{"formula": "nitrogen on oxygen's site with extra fluorine near the interface of amorphous SiO2 on amorphous InGaZnO4, model 2", "case": "3.5 Å from interface 1 on the amorphous InGaZnO4 side", "xc": "TASK", "remark": "one site in one model; a metastable level in HSE06; the glass itself may hold the carrier; includes a wider rearrangement of the stack; an unsure charge correction; the same calculation in HSE06 missed its lab check", "ε(+3/+2) − E_VBM, a-InGaZnO4 [eV]": 1.73}